DFT-HSE06 predicts that ordered Ba0.25Sr0.5Ca0.25MgCoSn2 (I4/mmm) has a calculated band gap of 0.0 eV.